Within r²SCAN+rVV10, the 8-formula-unit SrTiO3 perovskite supercell with 2 La substituted for Sr and 2 Ga for Ti (one quasi-random cell, stress-free) (remark: not checked against measurements) is found to have an energy of formation from the perovskites, 0.75 SrTiO3 + 0.25 LaGaO3 of 7.9 meV per formula unit.